Compound & Symmetry & Theory & Average volume per atom [Å3/atom] \\
\hline
ordered Na$_{0.5}$Li$_{0.5}$RuO$_{2}$ & Fdd2 & r2SCAN meta-GGA & 9.3 \\